First-principles data

Calculations on MgCoNi2B (P4/mmm) with r2SCAN yield a bulk modulus K of 173 GPa. With Stillinger-Weber (force field), we obtain for Zn2SSe (Cm) (-1% uniaxial strain along [100]) a strain energy per atom of 0.535 meV per atom and a uniaxial stress (+ tensile, − compressive) of -0.782 GPa. With HSE06+D3, we obtain for monoclinic Hf3S5Se (Cm) (+2.25% shear strain between [010] and [100]) a mean distance to the closest neighbouring atom of 2.536 Å, a shortest Hf–X distance (X in the first shell) of 2.517 Å and a maximum first-shell Hf–neighbour separation r_max of 2.663 Å. With HSE06, we obtain for tetragonal PbGe4SiN8 (I-4) a calculated minimum vertical band gap of 2.645 eV. With HSE06, we obtain for trigonal CsK5P2 (P3m1) (remark: doubtful) a hole eff. mass (directional harmonic avg.) of 1.943 m0. With PET-OMat-S (machine-learned potential), we obtain for orthorhombic LaScPtPdZn4 (Amm2) a volume per atom of 19 Å^3/atom. With rev-vdW-DF2, we obtain for hexagonal boron phosphide (P63/mmc) (+1.5% biaxial strain in the (0001) plane) a conduction-band effective mass of 0.55 m0. Measurements on unstrained BP (zincblende, F-43m) find an electron mass of 0.67 m_e (300 K). Calculations on Al3CoNi (P3m1) with EAM (force field) (remark: without LO-TO splitting) yield a highest phonon wavenumber at q = 0 (without LO–TO splitting) of 326 cm-1. With PET-OMAD-S (machine-learned potential), we obtain for In7P5As2 (I-4m2) (+3% biaxial strain in the (100) plane) a volume per atom of 27 Å^3/atom. Calculations on orthorhombic In2Al2PAs3 (Cmm2) (+3% biaxial strain in the (001) plane, other dimensions held) with PBEsol+D3(BJ) yield a strain energy per atom of 19.62 meV per atom and an average of the two in-plane principal stresses (tension taken as positive) of 4.243 GPa. Calculations on rhombohedral Hg2Mg3SSe4 (R3m) (+2.4% uniaxial strain along [0001]) with r2SCAN yield a calculated minimum vertical band gap of 0.497 eV. With PBEsol, we obtain for Mo2ZnC (R-3m) a formation energy per atom of 0.0 eV atom⁻¹.